With r²SCAN, we obtain for Th(HSO4)2(SO4) in P-1 a hole mass (at 2° from [1−11]) of 8.9 m_e and a hole mass (at 11° from [110]) of 35 m_e.

With r²SCAN+rVV10, we obtain for C5H12ClN in P21/c a hole mass (along b) of 2.8 m_e, a hole mass (at 25° from c) of 10 m_e and a hole mass (along [101]) of 16 m_e.

Calculations on K2Zn2TeO6 in C2/m with r²SCAN yield a hole mass (along b) of 1.5 m_e, a hole mass (at 6° from a) of 6.0 m_e and a hole mass (at 6° from the normal to the ab plane) of 38 m_e.

Calculations on monoclinic HfNa₂SeS₂ in C2/m, #12 with r²SCAN yield a hole mass (at 4° from the normal to the bc plane) of 0.52 m_e, a hole mass (along b) of 0.91 m_e and a hole mass (at 4° from c) of 1.9 m_e.